DFT results

optB88-vdW//rev-vdW-DF2 gives the loss of one H atom from adsorbed CH3CH(CH3)N to the Co/Si-terminated CoSi2(110) surface, leaving CH3CH(CH2)N* and H* (remark: the same calculation in rev-vdW-DF2 missed its lab check) an activation barrier from the adsorbed reactant of 1.25 eV.
optB88-vdW//rev-vdW-DF2 gives the reaction Rh(CH2CHCH2)* → Rh* + CH2CHCH2* on Si-terminated MnP-type RhSi(011) (axes b < a < c) precovered with 15.2 Si per nm² (1.58 nm² cell) (remark: the same calculation in rev-vdW-DF2 missed its lab check on clean surfaces' barriers; the saddle has no imaginary mode on a rigid slab; the surface itself rearranges) an activation barrier from the adsorbed reactant of 0.41 eV and a reverse activation barrier from the separately adsorbed products of 0.49 eV.
rev-vdW-DF2 predicts that the dissociation of adsorbed CH3CH(CH3)OH into adsorbed CH3C(CH3)OH and H on Mo(110) at an EtCp precoverage of 2.3 nm⁻² (1.75 nm² cell) (remark: this method missed its lab check on clean surfaces' barriers) has an activation barrier from the adsorbed reactant of 1.26 eV and an energy of the transition state relative to the gas-phase reactant of 0.64 eV.
optB88-vdW//rev-vdW-DF2 predicts that the dissociation of adsorbed CH3OH into adsorbed CH2OH and H on Cl-precovered Ir(111) (7.8 Cl atoms per nm²) (1.03 nm² cell) (remark: the same calculation in rev-vdW-DF2 missed its lab check on clean surfaces' barriers; the layer rearranges into a higher form than its reference, and a lower one may exist; the barrier may be too high, as the path starts above the reactants' lowest state; the search may have missed a lower arrangement of the layer) has an activation barrier from the adsorbed reactant of 1.15 eV and a reverse activation barrier from the separately adsorbed products of 0.60 eV.
r2SCAN+rVV10//rev-vdW-DF2 gives the dissociation of SiIOCH3* into SiOCH3* and I* on the Si-terminated HfSi(210) surface (lattice parameters b < c < a) (remark: the same calculation in rev-vdW-DF2 missed its lab check) an activation barrier from the adsorbed reactant of 0.13 eV.
r2SCAN+rVV10//rev-vdW-DF2 predicts that the reaction CH3N(CH3)CH2CH(O)N(CH3)CH3* → CH3N(CH3)CH2CHN(CH3)CH3* + O* on Co(0001) (remark: the same calculation in rev-vdW-DF2 missed its lab check) has an activation barrier from the adsorbed reactant of 0.79 eV.
optB88-vdW//rev-vdW-DF2 gives MeCpH* → MeCp* + H* on Rh(100) (MeCpH: 1-methylcyclopentadiene) (remark: the same calculation in rev-vdW-DF2 missed its lab check) an activation barrier from the adsorbed reactant of 0.24 eV and an energy of the transition state relative to the gas-phase reactant of -2.31 eV.
RPBE//rev-vdW-DF2 gives the reaction AlH(CH3)F* → Al(CH3)F* + H* on Al/Ru-terminated RuAl(110) (remark: the top lies below the separated reactants or products) an activation barrier from the adsorbed reactant of 0.09 eV and an energy of the transition state relative to the gas-phase reactant of -1.99 eV.
RPBE//rev-vdW-DF2 predicts that the reaction Pt(CH3)2(Cp)* → Pt(CH3)(Cp)* + CH3* on Si-terminated PtSi(011) (axes b < a < c) has an activation barrier from the adsorbed reactant of 0.48 eV.
r2SCAN+rVV10//rev-vdW-DF2 predicts that the reaction Cu(dmap)2* → Cu(CH3N(CH3)CH2CH(CH2)O)(dmap)* + H* on Al-terminated θ-CuAl2(001) (dmap: 1-dimethylamino-2-propoxide) (remark: the same calculation in rev-vdW-DF2 missed its lab check; a bond is so stretched that an adsorbate may be little more than its pieces) has an activation barrier from the adsorbed reactant of 1.95 eV.
rev-vdW-DF2 gives the reaction TiCpCl3* → TiCpCl2* + Cl* on Al-terminated Al3Ti(110) precovered with 17.1 Al per nm² (1.4 nm² cell) (remark: this method missed its lab check on clean surfaces' barriers; the path may rise further; only an estimate, as no saddle converged) an activation barrier from the adsorbed reactant of 0.20 eV and an energy of the transition state relative to the gas-phase reactant of -0.57 eV.
r2SCAN+rVV10//rev-vdW-DF2 gives the reaction W(C6H6)* → W(cyclo[CCHCHCHCHCH])* + H* on W(110) (remark: the same calculation in rev-vdW-DF2 missed its lab check; an adsorbate's ring lies on the surface, and has nearly left its metal) an activation barrier from the adsorbed reactant of 0.93 eV.
RPBE//rev-vdW-DF2 predicts that the reaction Ni(Me-amd)2* → Ni(Me-amd)* + Me-amd* on Al/Ni-terminated NiAl(110) precovered with 4.9 CN per nm² (1.64 nm² cell, Me-amd: N,N'-dimethylacetamidinate) (remark: the saddle has no imaginary mode on a rigid slab; the barrier may be too low, as DFT didn't follow the whole path) has an activation barrier from the adsorbed reactant of 0.61 eV.
RPBE//rev-vdW-DF2 gives the surface step CH3OH* → CH3* + OH* on Ru (0001) precovered by 1.9 (Cp) per nm² (1.59 nm² cell) (remark: the reactant is unbound in this method, so this means little) an activation barrier from the adsorbed reactant of 1.69 eV.
RPBE//rev-vdW-DF2 predicts that ZrCl4* → ZrCl3* + Cl* on D0₂₃-ZrAl3(110), Al-terminated has an activation barrier from the adsorbed reactant of 0.81 eV and an energy of the transition state relative to the gas-phase reactant of -0.30 eV.
r2SCAN+rVV10//rev-vdW-DF2 predicts that the reaction RhCl(CO)2* → Rh(CO)2* + Cl* on Al/Rh-terminated RhAl(110) precovered with 4.0 C2H5 per nm² (1.01 nm² cell) (remark: the same calculation in rev-vdW-DF2 missed its lab check on clean surfaces' barriers) has an activation barrier from the adsorbed reactant of 0.24 eV and an energy of the transition state relative to the gas-phase reactant of -3.28 eV.